{"compound": "GaAlNP", "space_group": "Pmc2_1", "method": "DFT (r2SCAN)", "V/N [Å³/atom]": 15.1}
{"compound": "ordered Ga2Al0.5In0.5NAs2", "space_group": "P1", "method": "HSE12", "V/N [Å³/atom]": 18.9}
{"compound": "AgCuIn2Se4", "space_group": "I-4", "system": "under an applied pressure of 4 GPa", "method": "DFT (r2SCAN)", "V/N [Å³/atom]": 24.7}
{"compound": "Cd2Sn3O8", "space_group": "C2/m", "system": "under an applied pressure of 1.5 GPa", "method": "r²SCAN0", "V/N [Å³/atom]": 13.1}
{"compound": "LiRh2Sn", "space_group": "Fm-3m", "method": "GAM", "V/N [Å³/atom]": 15.1}
{"compound": "La2GeMoO8", "space_group": "I-4", "system": "+0.8% (001) biaxial strain", "method": "SevenNet-0 (machine-learned potential)", "V/N [Å³/atom]": 14.1}
{"compound": "Gd2CoIr5Pt4", "space_group": "Immm", "method": "DFT-PBEsol", "V/N [Å³/atom]": 16.9}
{"compound": "Ba2N2H", "space_group": "C2/c", "system": "+1% (001) biaxial strain", "method": "r²SCAN+SOC", "V/N [Å³/atom]": 21.0}
{"compound": "Na4BaP2", "space_group": "R-3m", "method": "DFT (r2SCAN)", "V/N [Å³/atom]": 25.3}
{"compound": "Ba2NCl", "space_group": "R-3m", "method": "PET-OMAD-S (machine-learned potential)", "V/N [Å³/atom]": 27.0}
{"compound": "Be2SSe", "space_group": "P-4m2", "system": "at 3 GPa", "method": "DFT-PBEsol", "V/N [Å³/atom]": 15.0}
{"compound": "NiGaSn", "space_group": "F-43m", "method": "DFT (r2SCAN)", "V/N [Å³/atom]": 17.2}